Calculated properties

Br8Cd2GeSn (space group P-1) / LDA / electron effective mass: 0.47 m_e
Hg2MgSe5Zn2 (space group I-4m2) / PBEsol / formation energy: -0.58 eV/atom
F6HgNi (space group R-3) / B3LYP+SOC / calculated band gap: 3.50 eV
AlGePd5 (space group P4/mmm) / r2SCAN / formation energy: -0.60 eV/atom